First-principles data

Ga3O3(PO4) (R3m) by PBE => formation energy -1.96 eV per atom
Al2W3O12 (R32) by r2SCAN => formation energy -2.55 eV per atom
Ni2Co3O8 (R-3m) by r2SCAN => formation energy -1.12 eV per atom
triclinic SbBr4Cl (P-1) by r2SCAN+D4 => formation energy -0.51 eV per atom